Computed values

Crystal	Case	Functional	Remark	Result
reaction AlH3(N(CH3)3)* → AlH3* + N(CH3)3* on Al/Rh-terminated RhAl(110) precovered with 3.0 PF3 per nm²	1.01 nm² surface supercell	r²SCAN+rVV10//rev-vdW-DF2	the same calculation in rev-vdW-DF2 missed its lab check on clean surfaces' barriers; no saddle, and the path may rise further	E_max(proposed path) − E(adsorbed reactant) 1.41 eV; barrier along the proposed path, relative to the gas-phase reactant -2.07 eV
O2(ad) → 2 O(ad) on the MeCp-precovered Ir(211) surface, 1.6 MeCp per nm²	1.82 nm² surface supercell	RPBE//rev-vdW-DF2	an adsorbed state may be short-lived; no saddle was found on the path	E_max(proposed path) − E(adsorbed reactant) 0.00 eV